Formula  Space group  Functional  Remark  net spin moment [μB per atom]
C15 YIr2  -  PBEsol  -  0.0
orthorhombic Li2CuP2  Immm, No. 71  r2SCAN  -  0.0
KBaNb2N4  P21/m  r2SCAN  -  0.0
cubic ReSi7  P-43m, No. 215  r2SCAN  -  0.1
tetragonal NaSb  P4/mmm, No. 123  r²SCAN+rVV10  -  0.0
trigonal Hg3ZrTe2Br6  P-3m1, No. 164  r²SCAN+rVV10  -  0.0
hexagonal CsMgI3  P6_3/mmc, No. 194  r2SCAN  -  0.0
monoclinic KNaPb2O3  C2, No. 5  r2SCAN  -  0.0
orthorhombic CsNa2Bi  Pmmn, No. 59  r²SCAN+rVV10  -  0.0
monoclinic YBiO2(TeO3)  Cm, No. 8  r2SCAN  -  0.0
BaNb2O6  P-3c1  r2SCAN  -  0.0
rhombohedral ordered Cd0.5Zn0.5  R-3m, No. 166  PBEsol  -  0.0
LiLa2FeO6  R-3  r2SCAN  -  0.0
CdSbS2Br  C2/m  HSE06+D3  -  0.0
4Hb-TaSe2  P63/mmc  r2SCAN  the magnetic order is undecided  0.1
rhombohedral Li2Al3O4N  R-3m, No. 166  r2SCAN  -  0.0
tetragonal NbMoSb  I4/mmm, No. 139  r2SCAN  -  0.0
Na4Tl15Te20  P4  r²SCAN+rVV10  -  0.0
BiCuS2  Pnma  r²SCAN+D4  -  0.0
hexagonal LaTiGe3  P6_3/mmc, No. 194  r2SCAN  -  0.0
monoclinic BiCr3S6  C2/m, No. 12  r2SCAN  -  0.9
orthorhombic Rb2BaBeI6  Cmc2_1, No. 36  r2SCAN  -  0.0
tetragonal Ba2SnBrF5  P4mm, No. 99  r2SCAN  -  0.0
monoclinic (HF)4(ClF)  P2_1, No. 4  r²SCAN+D4  -  0.0
hexagonal NbBeB  P6_3/mmc, No. 194  r2SCAN  -  0.0
monoclinic Hf4TiSi3O16  Cm, No. 8  r²SCAN+rVV10  -  0.0
zvyagintsevite (Pd3Pb)  -  r2SCAN  -  0.0
tetragonal PbSO4  I4_1/a, No. 88  r2SCAN  -  0.0
Ca2PCl  R-3m  r2SCAN  -  0.0
rhombohedral ZnGa2GeO6  R3, No. 146  HSE06  -  0.0
Rb2Zn3Te4  C222  HSE06  -  0.0
trigonal CaBe2P2  P-3m1, No. 164  HSE06  -  0.0